crystal	space group	system	method	remark	computed E_gap [eV]	measured
Cd2Zn2Se3Te	Pm	+4.5% shear strain between [001] and [010]	M08-HX	-	4.11	-
2H-SnS2	P-3m1, No. 164	+1.5% shear strain between [0001] and [11-20]	LDA	-	1.38	unstrained SnS2 (P-3m1): band gap 2.17 eV
monoclinic Ga2PbTe4	C2/m, No. 12	-	HSE06	doubtful	0.36	-
orthorhombic BeZn3SeTeS2	Pmm2, No. 25	-	HSE06	-	2.04	-
rhombohedral In3Ga2Al2As7	R3m, No. 160	-	LDA	-	0.00	-
trigonal Hf2PtS2Se4	P3m1, No. 156	-	rVV10+SOC	doubtful: the gap is so narrow that the bands may be crossed or inverted	0.12	-
orthorhombic Pb2BiInS5	Cmc21, No. 36	on the lattice of Ba2BiInS5	HSE06	-	2.00	-
orthorhombic SrCu3S2O2	Amm2, No. 38	-	TM	-	0.00	-
CdZnSeTe	I212121	at 6 GPa	HSE06	-	1.82	-
cubic BP	-	-	RS-DDH	-	1.87	band gap 2.0 eV (zinc blende)
hexagonal SrRuZn	P-6m2, No. 187	-	PBEsol	-	0.00	-
cubic TiNi4Cu	F-43m, No. 216	on the lattice of ScNi4Cu	r2SCAN	-	0.00	-